PET-MAD-S 1.6 (machine-learned potential) gives a neutral Si-on-Ti antisite in HfTiSi4 in Pmma (48-atom cell, from the pure elements) a formation energy of 4.6 eV.